Simulation summary

When RbMgHF2 in P4/mmm, no. 123 is calculated with r2SCAN+rVV10, the net magnetic moment μ is 0.00 Bohr magnetons per atom.
We ran r2SCAN+U on RaBaNi2O6 in P-6m2, no. 187 and found that its calculated energy band gap is 1.87 eV.
When MgSO4 in Cmcm is calculated with DFT-r2SCAN, the electronic part of the relative permittivity (εel) is 2.51, the lowest optical phonon frequency ω_opt(Γ) is 155 1/cm and the highest zone-centre phonon wavenumber with the longitudinal-optical (LO) correction is 1301 1/cm.
We ran PBE, for the best-conducting or the mean polarisation on CaPd4In3 in Im-3m, no. 229 (wavelength: 633, thickness: 10) and found that its lowest plasmon energy (best-conducting or mean polarization) is 11.14 eV.
When YMgCd2 in Fm-3m, no. 225 is calculated with DFT-r2SCAN, the theoretical density is 6.10 g/cm³, the ΔE vs. competing phases is -44 meV per atom, the cohesive energy Ec is 2.34 eV per atom and the DOS(EF) is 0.32 per eV per atom.
We ran rev-vdW-DF2 on CsReCl4 in P4/mmm, no. 123 and found that its enthalpy of formation is -1.25 eV per atom.
We ran DFT-r2SCAN on Y4Ge2Sb in I-42d, no. 122 and found that its theoretical density is 5.71 g/cm³, its ΔE vs. competing phases is 31 meV per atom, its cohesive energy Ec is 4.89 eV per atom and its DOS(EF) is 0.56 per eV per atom.
When Ba4Mg3Sn20 in R3m, no. 160 is calculated with DFT-r2SCAN, the theoretical density is 5.48 g/cm³, the ΔE vs. competing phases is 90 meV per atom, the cohesive energy Ec is 3.17 eV per atom and the DOS(EF) is 0.31 per eV per atom.
When Sc2Zr4NbIr3 in P4/mbm, no. 127 is calculated with DFT-r2SCAN, the maximum phonon frequency ω_max at the Gamma point (no NAC) is 234 1/cm, the min. optical phonon freq. is 35 1/cm and the Sc vibrational wavenumber (in phase with its own images) is 153 1/cm.
When YScSb2 in P4/mmm, no. 123 is calculated with DFT-r2SCAN, the theoretical density is 5.63 g/cm³, the ΔE vs. competing phases is 38 meV per atom, the cohesive energy Ec is 4.53 eV per atom and the DOS(EF) is 0.12 per eV per atom.
When TiAu2Cd in Fm-3m, no. 225 is calculated with DFT-PBE, the mean atomic volume is 18.1 Å³ per atom.
We ran r2SCAN+rVV10 on KNa2AlF6 in Fm-3m, no. 225 and found that its mean atomic volume is 14.8 Å³ per atom.
We ran DFT-HSE06 on BaHgPF in P4/nmm and found that its calculated energy band gap is 0.34 eV.
We ran DFT-r2SCAN on MgZn12 in C2/m, no. 12 and found that its enthalpy of formation is 0.01 eV per atom.
When Ba3TlN in Pnma, no. 62 is calculated with DFT-r2SCAN, the enthalpy of formation is -0.53 eV per atom.
We ran r2SCAN+rVV10 on ordered Hf0.5Zr0.5Se1.5S1.5 in Pm, no. 6 and found that its εs is 12.8.
When spinel HgIn2S4 is calculated with r2SCAN+rVV10, averaged at 300 K, the average effective mass of holes is 1.12 m_e.
When CaZrB2O6 in C2/m is calculated with r2SCAN+rVV10, the theoretical density is 4.05 g/cm³, the ΔE vs. competing phases is 38 meV per atom and the cohesive energy Ec is 6.97 eV per atom.
When NaBa2O in Cmme, no. 67 is calculated with r2SCAN+rVV10, the enthalpy of formation is -1.43 eV per atom.
We ran DFT-r2SCAN on Mg6V4As2O21 in C2, no. 5 and found that its mean atomic volume is 12.0 Å³ per atom.
We ran r2SCAN+rVV10 on NaAuTe2 in Cmcm and found that its mean atomic volume is 33.3 Å³ per atom.
When LuAg3Sc2S6 in P-31m is calculated with r2SCAN+rVV10, the enthalpy of formation is -1.46 eV per atom.
When Li2US3 in C2/m, no. 12 is calculated with DFT-r2SCAN (remark: the magnetic order is undecided), the maximum local magnetic moment is 1.91 Bohr magnetons, the Js is 0.19 T, the magnitude of the spin polarisation P at the Fermi energy is 100 % and the energy change from FM to the most stable non-FM ordering is 1 meV per magnetic atom.
We ran DFT-PBEsol on LiCaPd in Pnma, no. 62 (wavelength: 633, thickness: 10) and found that its chroma C* is 4, its flat-surface solar absorptance is 40 %, its light transmittance τv of a layer of thickness 10 nm under daylight illumination is 37 %, its width of the photon-energy range with indefinite permittivity is 0.00 eV and its difference in reflectivity between polarization directions at a wavelength of 633 nm is 7 points.